First-principles data

Calculations on LiTlPuCl5 (space group C2/c) with r2SCAN+rVV10 yield a shortest Li–Cl distance of 2.34 Å, a shortest Pu–Cl distance of 2.71 Å and a shortest Tl–Cl distance of 3.13 Å. With r²SCAN, we obtain for monoclinic Pd8Pt2Ga (space group C2/m, no. 12) a total DOS at the Fermi energy calculated with SOC of 1.17 per eV per atom. Calculations on rhombohedral Ba4N2ClF (space group R-3m, no. 166) with r2SCAN+rVV10 yield an atomic volume of 24.8 A^3/atom. With r2SCAN+rVV10, we obtain for orthorhombic Sr2As (space group Pnnm, no. 58) a Sr-site V_zz of 8.71 ×10²¹ V/m², a (V_xx − V_yy)/V_zz at the Sr site of 0.97, a magnitude of the Sr quadrupole coupling constant of 64.2 MHz, a highest ν_NQR(Sr) of 9.84 MHz, an As-site V_zz of -3.71 ×10²¹ V/m² and a (V_xx − V_yy)/V_zz at the As site of 0.66. Calculations on orthorhombic Cu2InS3 (space group Fdd2, no. 43) with r²SCAN yield a 11 component of the elastic stiffness tensor in Voigt notation of 121 GPa, a 12 component of the elastic stiffness tensor in Voigt notation of 45.6 GPa, a 13 component of the elastic stiffness tensor in Voigt notation of 68.7 GPa, a 22 component of the elastic stiffness tensor in Voigt notation of 118 GPa, a 23 component of the elastic stiffness tensor in Voigt notation of 69.0 GPa and a 33 component of the elastic stiffness tensor in Voigt notation of 97.5 GPa. With r²SCAN, we obtain for orthorhombic Nb4Rh (space group Fmmm, no. 69) an occupation n_4d per Nb atom of 4.2, a barycentre of the filled part of the Nb 4d band referenced to the Fermi energy of -1.84 eV, an occupation n_4d per Rh atom of 8.2 and a barycentre of the filled part of the Rh 4d band referenced to the Fermi energy of -2.94 eV. With r²SCAN, we obtain for monoclinic Sc8Fe2Rh (space group C2/m, no. 12) a resistivity × MFP, worst axis of 43.9 ×10⁻¹⁶ Ω m². With r²SCAN, we obtain for ScTaGe (space group P4/nmm) an average Sc Bader charge of 1.51 e, an average Ta Bader charge of 0.33 e and an average Ge Bader charge of -1.84 e.